{"compound": "CsBiHgBr6", "space_group": "P312", "method": "r²SCAN+rVV10", "ab-plane effective electron mass [m₀]": 1.0, "m_e* along c [m₀]": 0.98}
{"compound": "Cs3U2O6(PO4)", "space_group": "C2/c", "method": "DFT-r2SCAN", "m_e*[100] [m₀]": 21}
{"compound": "C7H6Cl2O3S", "space_group": "P-1", "method": "r²SCAN+rVV10", "electron mass 20° off the a-axis [m₀]": 6.4, "conduction-band effective mass 17° off the ac-plane normal [m₀]": 11, "electron effective mass at 16° from the normal to the ab plane [m₀]": 17}
{"compound": "Eu2SiS4", "space_group": "P2_1/m", "method": "DFT-r2SCAN", "m_e* at 2° from c [m₀]": 0.44, "electron effective mass along [010] [m₀]": 0.67, "m_e* at 2° from the (100) plane normal [m₀]": 1.0}
{"compound": "NaTlTiF6", "space_group": "P312", "method": "DFT-r2SCAN", "m_e* along c [m₀]": 17}
{"compound": "KSeBr3", "space_group": "P2_1/m", "method": "r²SCAN+rVV10", "electron effective mass along [010] [m₀]": 3.2, "m_e* at 19° from the (100) plane normal [m₀]": 4.0, "m_e* at 19° from c [m₀]": 9.1}
{"compound": "Nb3Se5Cl7", "space_group": "P21/m", "method": "r²SCAN+rVV10", "electron effective mass along [010] [m₀]": 9.6, "electron effective mass perpendicular to the bc plane [m₀]": 12, "m_e* along c [m₀]": 49}
{"compound": "TlTaWO6", "space_group": "Ima2", "method": "DFT-r2SCAN", "m_e*[100] [m₀]": 1.7, "m_e* along c [m₀]": 2.2, "electron effective mass along [010] [m₀]": 3.2}
{"compound": "LaMnGeO5", "space_group": "P-1", "method": "r²SCAN+U", "m_e* at 3° from c [m₀]": 1.1, "electron effective mass at 19° from the b axis [m₀]": 10}
{"compound": "Cs2Ce2Se3S", "space_group": "P3m1", "method": "r²SCAN+rVV10", "ab-plane effective electron mass [m₀]": 4.0, "m_e* along c [m₀]": 3.2}
{"compound": "La2SiO4Te", "space_group": "Pbcm", "method": "DFT-r2SCAN", "m_e*[100] [m₀]": 4.7, "electron effective mass along [010] [m₀]": 5.1, "m_e* along c [m₀]": 5.3}
{"compound": "Ag3VO4", "space_group": "Pmn2_1", "method": "DFT-r2SCAN", "m_e*[100] [m₀]": 0.79, "electron effective mass along [010] [m₀]": 0.87, "m_e* along c [m₀]": 0.89}
{"compound": "AlCrV2O6", "space_group": "R3", "method": "r²SCAN+U", "ab-plane effective electron mass [m₀]": 7.0, "m_e* along c [m₀]": 2.2}
{"compound": "Ti2ON2", "space_group": "P1", "method": "DFT-r2SCAN", "electron effective mass at 21° from the normal to the ab plane [m₀]": 0.85, "electron effective mass at 22° from the b axis [m₀]": 1.0, "electron mass 24° off the a-axis [m₀]": 1.0}
{"compound": "CuCrZrS4", "space_group": "Cm", "method": "DFT-r2SCAN", "electron effective mass along [010] [m₀]": 0.29, "electron mass 19° off the a-axis [m₀]": 1.3, "electron effective mass at 19° from the normal to the ab plane [m₀]": 12}
{"compound": "Li2MgW2O8", "space_group": "P-1", "method": "DFT-r2SCAN", "effective electron mass m*_e (∥ [01−1]) [m₀]": 3.4, "electron effective mass along an axis tilted 7 degrees from [1−1−1] [m₀]": 6.8, "m_e* at 21° from the (100) plane normal [m₀]": 8.8}
{"compound": "Sr3ZrTi2O9", "space_group": "P-3m1", "method": "DFT-r2SCAN", "ab-plane effective electron mass [m₀]": 0.74, "m_e* along c [m₀]": 0.76}
{"compound": "Te2SO7", "space_group": "Pmn2_1", "method": "r²SCAN+rVV10", "m_e* along c [m₀]": 1.6, "m_e*[100] [m₀]": 1.6, "electron effective mass along [010] [m₀]": 2.4}
{"compound": "C13H11CdCl2NO5", "space_group": "P2_1", "method": "r²SCAN+rVV10", "m_e*[100] [m₀]": 6.0, "electron effective mass along [010] [m₀]": 16}
{"compound": "Y2BeO4", "space_group": "Pnma", "method": "DFT-r2SCAN", "electron effective mass along [010] [m₀]": 0.41, "m_e* along c [m₀]": 0.65, "m_e*[100] [m₀]": 0.67}
{"compound": "SnWO4", "space_group": "Pnna", "method": "DFT-r2SCAN", "m_e*[100] [m₀]": 0.93, "m_e* along c [m₀]": 2.9, "electron effective mass along [010] [m₀]": 18}
{"compound": "Ni2Mn3W(PO4)6", "space_group": "P1", "method": "r²SCAN+U", "effective electron mass m*_e (∥ [11−1]) [m₀]": 1.1, "electron effective mass along an axis tilted 11 degrees from [1−11] [m₀]": 3.7, "electron effective mass along an axis tilted 11 degrees from [1−1−1] [m₀]": 9.0}
{"compound": "Cs3Sc2CrTe6", "space_group": "C2/m", "method": "r²SCAN+rVV10", "electron effective mass along an axis tilted 10 degrees from [10−1] [m₀]": 1.1, "electron effective mass along [010] [m₀]": 1.9, "electron effective mass along an axis tilted 2 degrees from [101] [m₀]": 4.1}
{"compound": "KNiRhF6", "space_group": "Imma", "method": "r²SCAN+U", "electron effective mass along [010] [m₀]": 1.2}
{"compound": "CsRbGa2H8", "space_group": "R-3m", "method": "DFT-r2SCAN", "ab-plane effective electron mass [m₀]": 0.61, "m_e* along c [m₀]": 0.60}
{"compound": "C6H2Br2ClF", "space_group": "P2_1/c", "method": "r²SCAN+rVV10", "electron effective mass along [010] [m₀]": 3.1, "electron mass 7° off the a-axis [m₀]": 4.0, "electron effective mass at 7° from the normal to the ab plane [m₀]": 5.4}
{"compound": "CsBaYCl6", "space_group": "P-31c", "method": "r²SCAN+rVV10", "ab-plane effective electron mass [m₀]": 4.4, "m_e* along c [m₀]": 30}
{"compound": "Na2Hf(OH)6", "space_group": "R-3", "method": "r²SCAN+rVV10", "ab-plane effective electron mass [m₀]": 0.48, "m_e* along c [m₀]": 0.53}
{"compound": "CaLaCuTe2Se", "space_group": "Cmcm", "method": "r²SCAN+rVV10", "m_e*[100] [m₀]": 0.39, "m_e* along c [m₀]": 1.1, "electron effective mass along [010] [m₀]": 1.2}
{"compound": "Zn3InAlSe6", "space_group": "R3", "method": "r²SCAN+rVV10", "ab-plane effective electron mass [m₀]": 0.20, "m_e* along c [m₀]": 0.17}
{"compound": "Ba2P7Br", "space_group": "P2_1/m", "method": "r²SCAN+rVV10", "electron effective mass along [010] [m₀]": 0.49, "electron effective mass along an axis tilted 5 degrees from [10−1] [m₀]": 0.90, "m_e* at 22° from the (100) plane normal [m₀]": 1.1}
{"compound": "CaZrO3", "space_group": "I4/mcm", "method": "DFT-r2SCAN", "ab-plane effective electron mass [m₀]": 1.1, "m_e* along c [m₀]": 0.58}